DFT results

Task: estimate the optB88-vdW//rev-vdW-DF2 result for CH₃CH(CH₃)OH* on Rh(111) at an EtCp precoverage of 1.9 nm⁻² (slab cell with a surface area of 1.57 nm²) (remark: the same calculation in rev-vdW-DF2 missed its lab check on clean surfaces; the clean surface's cell may differ in width; it binds differently on the clean surface).
Answer: ΔΔE_ads vs. clean surface (positive = weaker binding) 0.07 eV

Task: estimate the RPBE//rev-vdW-DF2 result for N2H4 adsorbed on Ru(0001) precovered with 1.9 chd per nm² (1.59 nm² cell, chd: 1,3-cyclohexadiene) (remark: the same calculation in rev-vdW-DF2 missed its lab check on clean surfaces; the clean surface's cell may differ in width).
Answer: ΔΔE_ads vs. clean surface (positive = weaker binding) 0.58 eV

Task: estimate the RPBE//rev-vdW-DF2 result for SiH(CH₃)₃ adsorbed on the Ir(111) surface precovered with 7.8 × 10^14 Cl atoms/cm² (slab cell with a surface area of 1.03 nm²) (remark: the same calculation in rev-vdW-DF2 missed its lab check on clean surfaces; it may split as it lands; the search may have missed a lower arrangement of the layer).
Answer: ΔΔE_ads vs. clean surface (positive = weaker binding) -0.16 eV

Q: What does RPBE//rev-vdW-DF2 give for Si3H8 adsorbed on Co/Si-terminated CoSi(100) precovered with 3.4 CO per nm² (1.17 nm² cell) (remark: the same calculation in rev-vdW-DF2 missed its lab check on clean surfaces; it may split as it lands; an adsorbate has partly split; an adsorbed state may be short-lived)?
A: The ΔΔE_ads vs. clean surface (positive = weaker binding) is 1.16 eV.

Task: estimate the rev-vdW-DF2 result for Al(CH3)3 adsorbed on Mo(321) precovered with 10.8 F per nm² (1.11 nm² cell) (remark: this method missed its lab check on clean surfaces; a pose with a barely broken bond is lower; an adsorbed state may be short-lived; it may split as it lands; it binds differently on the clean surface).
Answer: ΔΔE_ads vs. clean surface (positive = weaker binding) 1.88 eV